- Cu5Sb [C2/m], (010) surface, 5.6 Å film: r2SCAN+SOC density of electronic states g(E) within roughly 0.2 eV on either side of the Fermi level 0.308 states/eV per atom
- Co3Pt5 [P4/mmm, No. 123]: r2SCAN+SOC calculated band gap E_g 0.00 eV
- Mg2Cd2Se3Te [R3m]: MACE-MPA-0+D3(BJ) (machine-learned potential) C44 10.53 GPa, Voigt-Reuss-Hill Poisson ratio ν_VRH 0.368, longitudinal wave velocity of the polycrystalline aggregate 3.678 km/s, polycrystalline transverse sound velocity 1.683 km/s, Debye temperature from elastic constants 183.7 K
- PdAuCuSn2, (11-20) film, about 9 Å thick (on the ordered crystal's own axes): PBEsol density of electronic states g(E) within roughly 0.2 eV on either side of the Fermi level 0.397 states/eV per atom
- YNiAu [P21/c], (001) surface, 3.4 Å film: PBEsol γ_surf 1.61 J/m²
- SrRu2GeAs [I4mm, No. 107], (100) slab, t_film = 6.3 Å: PBEsol γ_surf 1.71 J/m²
- Nb8Ir [I4/mmm, No. 139], (100) slab, t_film = 14.5 Å: HSE06 calculated band gap E_g 0.00 eV
- Ta2Si [I4/mcm], W substituting for Si, 1 in 8: AM05 density of electronic states g(E) within roughly 0.4 eV on either side of the Fermi level 0.698 states/eV per atom
- strontium orthostannate [Cmce, No. 64], point defect Na_Sr, 1 out of 8: r2SCAN net spin magnetisation per cell 1 μ_B, maximum site-projected spin moment 0.354 μ_B
- Na2Nb2Se3Te [Cm, No. 8]: PBEsol (remark: doubtful) average electron effective mass 0.52 m_0
- Ca6Mg2N [Fm-3m], (111) surface, 5.9 Å film: PBEsol density of electronic states g(E) within roughly 0.2 eV on either side of the Fermi level 1.052 states/eV per atom
- CaNbRh2 [P4/mmm, No. 123], (110) slab, t_film = 6.7 Å: rVV10 γ_surf 1.49 J/m²
- Hf3TaSe8 [P-3m1, No. 164], point defect Ta_Hf^{0} (site 2 of 2), 36-atom supercell, referenced to the pure elements: r2SCAN+rVV10 (remark: doubtful: it includes the strain energy of another functional's geometry) ΔE_f 2.23 eV
- Zr2Nb3Fe [R-3m, No. 166], point defect Co_Fe, 1 out of 4: AM05 (remark: doubtful: it includes the strain energy of another functional's geometry) energy of substitution -0.03 eV
- Ba4SiGe [R-3m], (11-20) surface, 5.5 Å film: r2SCAN calculated band gap E_g 0.26 eV
- L12 CoPt3, (111) slab, t_film = 11.1 Å: optB86b-vdW (remark: doubtful: it includes the strain energy of another functional's geometry) γ_surf 2.02 J/m²